compound  method  work of separation [J m-2]  minimum distance across the interface d_min [Å]  interface dipole (ID) [eV]
Fdd2 Sr3P4(110) on Pmn21 Cu2ZnSiS4(010), fit 2  r2SCAN+rVV10  0.763  2.23  -0.861